DFT results

We ran DFT (r2SCAN) on Be₂B₂O₅ [C2] and found that its bulk modulus is 223 GPa.